DFT results

TiSSe (space group P3m1, No. 156) | PBE+D3(BJ) | volume 19.3 Å³/atom